DFT results

With r2SCAN+rVV10 on r2SCAN geometries, we obtain for an extra Li atom in amorphous SiOₓ with x = 1.5 (charge +1, mean over cells) (remark: not checked against measurements; the glass is a bond-switching model) an effective migration barrier over 10 Å, measured from the lowest site of 0.59 eV.

With transition-state theory with Eckart tunneling on r2SCAN-D4//ωB97X-D3(BJ), we obtain for the gas-phase ligand exchange NbH3Cp2 + Al(CH3)3 → NbH2(CH3)Cp2 + AlH(CH3)2 (remark: not checked against measurements) a log10 of the high-pressure-limit rate constant (cm³ molecule⁻¹ s⁻¹) at 100 °C of -30.7, a log10 of the high-pressure-limit rate constant (cm³ molecule⁻¹ s⁻¹) at 200 °C of -27.5, a log10 of the high-pressure-limit rate constant (cm³ molecule⁻¹ s⁻¹) at 300 °C of -25.4 and a log10 of the high-pressure-limit rate constant (cm³ molecule⁻¹ s⁻¹) at 400 °C of -23.9.

Calculations on tetrakis(dimethylamido)hafnium adsorbed on a full inhibitor layer of trimethoxy(propyl)silane (bound by Si(nPr)(OMe)3 + H* → SiC5H13O2* + CH4O; 2.3 per nm²), less one molecule per cell, on hydroxylated monoclinic ZrO2(-111), with 4.5 bridging OH per nm² (1.33 nm² cell) with transition-state theory on HSE06-D3(BJ)//r2SCAN+rVV10 (remark: not checked against measurements; with estimated vibrations) yield an Arrhenius activation energy of molecular desorption at 250 °C of 2.36 eV, a 150 °C rate constant for desorption as the intact molecule, as log10(k/s⁻¹) of -2.9, a 250 °C rate constant for desorption as the intact molecule, as log10(k/s⁻¹) of 2.4 and a 350 °C rate constant for desorption as the intact molecule, as log10(k/s⁻¹) of 6.1.

With rev-vdW-DF2, we obtain for NH2NH adsorbed on the Ru(0001) surface precovered with 11.8 × 10^14 O atoms/cm² (in-plane cell area 1.02 nm²) a Bader net charge Q_ads of -0.11 e, an adsorption-induced work function change of -1.20 eV and an upper end of the adsorbate's harmonic vibrational spectrum of 3357 cm-1.

Calculations on the product complex of the gas-phase protolysis RuCp2 + CH3OH → Ru(CH3O)Cp + CpH (S = 0) with PW6B95-D3(BJ)//ωB97X-D3(BJ) (remark: not checked against measurements) yield a ΔH_298 with respect to the isolated reactants of 148.7 kJ/mol.

Calculations on SiH3Br adsorbed on the Si-terminated (112) surface of tetragonal MoSi2 with rev-vdW-DF2 (remark: this method missed its lab check) yield an E_ads (negative if bound) of -0.40 eV and a formation energy w.r.t. SiH4(g) + HBr(g) + H2(g) of -1.14 eV.

Calculations on the gas-phase silylation reaction Mo(N(CH3)2)4 + SiH4 → Mo(N(CH3)2)3(SiH3) + HN(CH3)2 with PW6B95-D3(BJ)//ωB97X-D3(BJ) (remark: not checked against measurements) yield a ΔH‡(298 K) relative to separated reactants on the triplet surface of 137.6 kJ/mol.

With RPBE, we obtain for O vacancy near the amorphous HfO2/amorphous InGaZn4O7 interface (1.8 Å into the amorphous InGaZn4O7 from interface 1, total charge 0, reaction: the O vacancy + H2 → 2 H on its cations) (remark: one path at one site in one model; more than one step, with one saddle converged; not checked against measurements) an activation energy of the reverse reaction of 0.73 eV.